formula & symmetry & method & remark & highest zone-center phonon [cm⁻¹] \\
\hline
As4 Cd1 Mg1 Si2 & I-4 & DFT (PBEsol) & without LO-TO splitting & 386 \\
Y2Zr2Se7 & C2/m & MACE-MPA-0 (machine-learned potential) & without LO-TO splitting & 230 \\
NdBiSbO4Br & I4/mmm & MACE-MPA-0 (machine-learned potential) & without LO-TO splitting & 526 \\
As1 C1 Cr4 Mn2 & P-3m1 & PET-OMat-S (machine-learned potential) & without LO-TO splitting & 711 \\